Computed values

When a neutral vacancy on the niobium sublattice (site 3 of 5) in Nb14WZn in P4/mmm, no. 123 (calculated in a cell of 32 atoms) is calculated with HISS, the DOS within ~0.4 eV of EF is 0.808 states/eV per atom.